First-principles data

GeSb3 (space group R-3m, rhombohedral) / HSE06 hybrid DFT / C11 89.52 GPa / C12 38.67 GPa / C13 18.99 GPa / C33 27.39 GPa / C44 -4.45 GPa / Γ-point frequency of the computational cell's topmost phonon branch 173.1 cm⁻¹
YMgNS (space group R-3m, rhombohedral) / rVV10 (remark: doubtful: the cell is unstable against strain in DFT) / C11 69.50 GPa / C12 92.75 GPa / C13 20.96 GPa / C33 57.76 GPa / C44 4.34 GPa
Ba3BN3 (space group P4/mmm, tetragonal) / PET-MAD-S 1.6 (machine-learned potential) (remark: doubtful: the cell is unstable against strain in DFT) / C11 98.60 GPa / C12 31.17 GPa / C13 35.67 GPa / C33 125.7 GPa / C44 -4.02 GPa
TiZnRhGa (space group I-4m2, tetragonal) / DFT (PBEsol) (remark: doubtful: the cell is unstable against strain in DFT) / C11 257.0 GPa / C12 73.93 GPa / C13 163.3 GPa / C33 188.2 GPa / C44 83.03 GPa
RuNiPt2 (space group Fm-3m, cubic) / r2SCAN meta-GGA (remark: doubtful: the cell is unstable against strain in DFT) / C11 130.8 GPa / C12 266.6 GPa / C44 84.61 GPa
FePtAl2 (space group P4/mmm) / EAM (force field) / C11 45.92 GPa / C12 117.0 GPa / C13 119.1 GPa / C33 213.1 GPa / C44 51.86 GPa
NiAu2Zn (space group Fm-3m, cubic) / PET-OMat-S (machine-learned potential) / C11 139.3 GPa / C12 140.1 GPa / C44 66.91 GPa
VSn3 (space group I4/mmm, tetragonal) / HSE06 hybrid DFT (remark: doubtful: the cell is unstable against strain in DFT) / C11 61.90 GPa / C12 70.21 GPa / C13 46.93 GPa / C33 92.87 GPa / C44 17.61 GPa